gaseous HSCH2CH2SH, name: 1,2-ethanedithiol by ωB97X-D3(BJ) -> Hirshfeld charge on each SH group -0.01 e, Hirshfeld charge on each CH2 group 0.01 e